Task: estimate the transition-state theory on HSE06-D3(BJ)//r²SCAN+rVV10 result for aniline adsorbed on methylated amorphous SiO2 with 2.8 Si-CH3/nm² and 1.4 OH/nm² (model of SiOCH) (1.45 nm² slab cell, gas phase at 10 Pa) (remark: not checked against measurements; one patch of a glass that a learned potential made; the slab may have a lower form).
Answer: log10(θ) at adsorption-desorption equilibrium for the intact molecule, 250 °C, reactions ignored -4.1